r²SCAN0 predicts that Y2MoO6 in C2/c, monoclinic has a ΔHf of -3.20 eV per atom.
r²SCAN+rVV10 predicts that CaAgInSe3 in Cm, monoclinic has a calculated energy gap of 0.74 eV.